{"formula": "InZr2N", "sg": "Cmcm", "xc": "PET-OMAD-S (machine-learned potential)", "lowest Γ-point phonon frequency excluding acoustic modes (imaginary reported as negative) [cm^-1]": 59.32}
{"formula": "SnS2", "sg": "Fd-3m", "case": "Cu substituting for Sn, 6.25% Cu", "xc": "r²SCAN", "cell parameter a [Å]": 10.39, "average distance from the impurity site to the 6 nearest atoms [Å]": 2.411, "change in cell volume per atom [%]": -1.350}
{"formula": "Zn2Ni4Y2La", "sg": "C2/m", "xc": "HSEsol", "calculated band gap [eV]": 0.0}
{"formula": "HfSnS2Te2", "sg": "P-3m1", "case": "neutral Te vacancy, 24-atom cell, from the pure elements", "xc": "vdW-DF2", "energy of formation [eV]": 2.7}
{"formula": "Au3LiNa2C6", "sg": "R32", "xc": "PET-OMAD-S (machine-learned potential)", "V/N [Å3/atom]": 19}
{"formula": "Ti4In2C", "sg": "I41/amd", "case": "Nb substituting for Ti (13-fold site), 1 in 16", "xc": "r²SCAN", "energy of substitution [eV]": 0.3}
{"formula": "ordered ZnS0.2Se0.6Te0.2", "sg": "Cm", "xc": "HSE", "calculated width of the largest electronic gap close to EF [eV]": 1.362, "calculated gap between the highest occupied and lowest unoccupied levels [eV]": 1.362}
{"formula": "NiIrV6", "sg": "Pm-3", "case": "copper substituting for iridium, site fraction 1/4", "xc": "r²SCAN", "cell parameter a [Å]": 4.691, "average distance from the impurity site to the 12 nearest atoms [Å]": 2.619, "change in cell volume per atom [%]": -0.609}
{"formula": "NiPtNb2", "sg": "P4/mmm", "case": "neutral platinum-on-niobium antisite, 32-atom host supercell, chemical potentials taken from the elemental phases", "xc": "BEEF-vdW", "remark": "doubtful: it includes the strain energy of another functional's geometry", "energy of formation [eV]": -0.1}
{"formula": "ordered Ba0.5Ca0.5AgZn(11-20) surface", "sg": "P-3m1", "case": "9.3 Å thick layer", "xc": "r²SCAN", "surface formation energy [J m-2]": 0.7}
{"formula": "InLaMg2Si(100) surface", "sg": "I4mm", "case": "6.6 Å thick layer", "xc": "mBEEF", "remark": "doubtful: it includes the strain energy of another functional's geometry", "surface formation energy [J m-2]": 1.0}
{"formula": "GaZn2Rh(010) surface", "sg": "P21/m", "case": "6.2 Å thick layer", "xc": "TM", "density of states within about 0.2 eV of the Fermi energy [states/eV per atom]": 0.528}
{"formula": "Nb5SiAs2", "sg": "I4/mcm", "case": "(101) surface, 11.4 Å film", "xc": "TM", "work function φ [eV]": 4.0}
{"formula": "ZrAg2In", "sg": "Fm-3m", "case": "neutral In vacancy, 32-atom cell, from the pure elements", "xc": "r2SCAN+SOC", "remark": "doubtful", "energy of formation [eV]": 1.8}
{"formula": "L21 AlCo2Ta", "case": "tin substituting for tantalum, site fraction 1/8", "xc": "PET-OMat-S (machine-learned potential)", "energy of substitution [eV]": 1.0}
{"formula": "HfScLuO5", "sg": "Cmc21", "case": "chlorine substituting for oxygen (site 2 of 5), site fraction 1/20", "xc": "optPBE-vdW", "total spin magnetic moment of the cell [μB]": 0.999, "largest local spin magnetic moment μ_spin [μB]": 0.135}